Calculated properties

amorphous Sn₀.₁₅As₀.₅Te₀.₃₅ was studied in r2SCAN+rVV10 (remark: a learned potential made the glass; this method failed its lab check; its conductivities tend to be low), where its Allen-Feldman thermal conductivity (600 K) equals 0.156 W/(m K).

amorphous As₀.₁₈Sb₀.₂₄Se₀.₅₈ was studied in r2SCAN+rVV10 (remark: a learned potential made the glass), where its harmonic heat capacity (500 K) equals 0.278 J/(g K) and its harmonic heat capacity (600 K) equals 0.279 J/(g K).

Within HSE, the lithium interstitial in amorphous Si–N–O (36.4 at.% Si, 18.2 at.% N and 45.5 at.% O) (remark: this method failed its lab check in oxides; a learned potential made the glass; HSE06 spreads holes too much in silica; the carrier often lies away from the defect) is found to have a standard deviation over sites of the transition level above valence band (+1/0) of 0.91 eV.

amorphous Sn₀.₆₅Ge₀.₂₂Zn₀.₁₃O₁.₈₇ was studied in r2SCAN+rVV10 (remark: a learned potential made the glass), where its Cahill-Pohl minimum thermal conductivity at 300 K equals 0.92 W/(m K), its Cahill-Pohl minimum thermal conductivity at high temperature equals 1.0 W/(m K), its longitudinal speed of sound equals 4.90 km/s and its transverse speed of sound equals 2.64 km/s.

Within r²SCAN, Te on Al's site in amorphous Al2O3 (mean over sites, Fermi level at the valence band's top, against trigonal Te and fcc Al) (remark: the same calculation in HSE06 failed its lab check; a learned potential made the glass) is found to have a formation energy (charge +3) of 6.06 eV, a formation energy (charge +2) of 5.96 eV, a formation energy (charge +1) of 5.57 eV and a formation energy (charge 0) of 8.39 eV.

The copper interstitial in amorphous Al–Si–O (25 at.% Al, 12.5 at.% Si and 62.5 at.% O) was studied in HSE (remark: this method missed its lab check; a learned potential made the glass; HSE06 spreads holes too much in silica; often inside a band), where its standard deviation over sites of the vertical level above valence band (charge +1 to +2) equals 0.36 eV.

Within r2SCAN+rVV10, amorphous As₀.₂₈Sb₀.₀₆Te₀.₅₂Se₀.₁₄ (remark: a learned potential made the glass; this method failed its lab check; its conductivities tend to be low) is found to have a Allen-Feldman thermal conductivity at 300 K of 0.135 W/(m K) and a thermal diffusivity at 300 K of 0.112 mm²/s.

The carbon interstitial in amorphous Al–N (50 at.% Al and 50 at.% N) (site-averaged) was studied in HSE (remark: this method missed its lab check in oxides; a learned potential made the glass), where its vertical level above valence band (charge +1 to 0) equals 3.23 eV, its vertical level below conduction band (charge +1 to 0) equals 0.30 eV, its vertical level above valence band (charge 0 to +1) equals 0.51 eV, its vertical level below conduction band (charge 0 to +1) equals 3.01 eV, its vertical level above valence band (charge -1 to 0) equals 1.02 eV and its vertical level below conduction band (charge -1 to 0) equals 2.53 eV.

amorphous silicon calcium zirconium oxynitride (Ca/(Si+Ca+Zr) = 0.23, Zr/(Si+Ca+Zr) = 0.13, N/(N+O) = 0.44) was studied in r2SCAN+rVV10 (remark: a learned potential made the glass), where its density equals 3.27 g/cm³.

amorphous Ti83Bi17 oxide was studied in r2SCAN+rVV10 (remark: a learned potential made the glass), where its harmonic heat capacity (500 K) equals 0.606 J/(g K) and its harmonic heat capacity (600 K) equals 0.628 J/(g K).

amorphous 43.8Al₂O₃–26.6ZrO₂–12.5La₂O₃–17.2TiO₂ (mol%) was studied in r2SCAN+rVV10 (remark: a learned potential made the glass), where its electronic dielectric constant equals 3.65 and its static dielectric constant equals 14.3.

amorphous zirconium hafnium lanthanum oxynitride (Hf/(Zr+Hf+La) = 0.1, La/(Zr+Hf+La) = 0.06, N/(N+O) = 0.08) was studied in r2SCAN+rVV10 (remark: a learned potential made the glass), where its harmonic heat capacity (500 K) equals 0.488 J/(g K) and its harmonic heat capacity (600 K) equals 0.503 J/(g K).